Calculated properties

## the gas-phase dissociation TiCl2Br2 → TiClBr2 + Cl
ωB97M-V//ωB97X-D3(BJ) results
remark: not checked against measurements; unsure, as CCSD(T) disagrees
bond cleavage energy at 0 K: 3.60 eV

## reaction InOF(g) → InF(g) + O(g)
B2GP-PLYP-D3(BJ)//ωB97X-D3(BJ) results
remark: not checked against measurements
bond cleavage energy at 0 K: 1.99 eV